DFT results

formula & symmetry & system & theory & remark & density of states at the Fermi level [states/(eV atom)] \\
\hline
titanium disilicide & Cmcm & isolated [001] nanowire with a diameter of 0.95 nm, made, modeled as a periodic Ti$_6$Si$_{12}$ cell of 18 atoms & RPBE on rescaled r2SCAN geometries & its moments gain little, and may vanish with more k-points & 0.490 \\
titanium & P6$_3$/mmc & freestanding 0.51 nm (10$\bar{1}$0) film, 4 atomic layers, Ti termination top and bottom, bulk-truncated d$_{12}$ = 0.85 Å & RPBE on rescaled r2SCAN geometries & a lower magnetic state may have been missed; functionals differ widely on its moments & 2.08 \\
Al3Hf & I4/mmm & free-standing 1.88 nm thick (101) film, D022 structure, 21 atomic layers, both faces Al-terminated and cut 0.90 Å above the next Al layer & PBEsol on rescaled r2SCAN geometries & partly reconstructed from the ideal cut & 0.284 \\
copper & Fm$\bar{3}$m & random distribution of Rh on the Cu sublattice, N$_{defects}$/N$_{sites}$ = 2.9/100 & LDA on PBEsol geometries & - & 0.31 \\
amorphous Rh50Ti50 & - & melt-quenched & LDA on PBEsol geometries & a learned potential made the glass & 0.87 \\
amorphous phase of Ru$_{60}$Al$_{15}$N$_{25}$ & - & quenched from the melt & DFT-PBEsol & its elements have begun to separate, so it may depend on the cell's size; a learned potential made the glass & 0.71 \\
Al & Fm-3m & randomly placed Pt atoms on Al sites, 2.9 per 100 lattice sites & DFT-PBEsol & - & 0.40 \\
hafnium disilicide & Cmcm & freestanding 3.89 nm (010) film, 26-atomic-layer slab, Si-terminated on both sides, unrelaxed spacing of 2.10 Å to the subsurface Hf layer & PBEsol on rescaled r2SCAN geometries & - & 0.267 \\
niobium disilicide & P6$_2$22 & freestanding 1.62 nm (10$\bar{1}$0) film, atomic layers: 23, termination: Si on both faces, as-cut spacing to next Si layer: 0.66 Å & DFT-r2SCAN & - & 0.494 \\
ruthenium aluminide & Pm$\bar{3}$m & randomly distributed B interstitials, N$_{defects}$/N$_{sites}$ = 6.1/100 & LDA on PBEsol geometries & - & 0.61 \\
amorphous phase of Ru$_{36}$Al$_{24}$C$_{40}$ & - & quenched from the melt & LDA on PBEsol geometries & some light atoms bonded to each other; not fully relaxed; a learned potential made the glass & 0.35 \\
Ru$_2$Si & Pnma & freestanding 0.2 nm (010) film, 1 monolayer & PBEsol on rescaled r2SCAN geometries & - & 1.07 \\
nickel monoaluminide & Pm$\bar{3}$m & random distribution of B on the Al sublattice, 2.8 defects per 100 lattice sites, i.e. 6% of the Al sublattice & DFT-PBEsol & many defects may have changed form on relaxing & 0.38 \\
cobalt & P6$_3$/mmc & freestanding 3.96 nm (0001) film, thickness of 20 atomic planes & RPBE on rescaled PBEsol geometries & - & 0.905 \\
Ru & P63/mmc & randomly placed Cl atoms on Ru sites, 3.1 per 100 lattice sites & LDA on PBEsol geometries & - & 0.82 \\
tungsten & Im$\bar{3}$m & random distribution of Ni on the W sublattice, N$_{defects}$/N$_{sites}$ = 3.0/100 & r2SCAN on PBEsol geometries & - & 0.46 \\
Al$_3$Ni$_2$ & P$\bar{3}$m1 & freestanding 1.4 nm (11$\bar{2}$0) film, thickness of 7 atomic planes & RPBE on rescaled r2SCAN geometries & - & 0.412 \\